First-principles data

TaF5 on amorphous HfO2 with 6.7 OH/nm² (coverage 0.84 per nm², intact) was studied in r²SCAN+rVV10 (remark: one small patch, and a learned potential made the glass), where its shortest F(adsorbate)-Hf(surface) bond length equals 2.15 Å, its shortest Ta(adsorbate)-O(surface) bond length equals 2.10 Å, its shortest O-H···F hydrogen bond length, from surface H to acceptor F equals 2.19 Å and its largest change in Ta-F bond length on adsorption equals 0.236 Å.